Computed values

Q: What does PBEsol give for GePd₅Sn [P4/mmm]?
A: The enthalpy of formation is -0.6 eV/atom.

Task: estimate the BEEF-vdW result for CdHg5S4Se2 [P1].
Answer: enthalpy of formation -0.2 eV/atom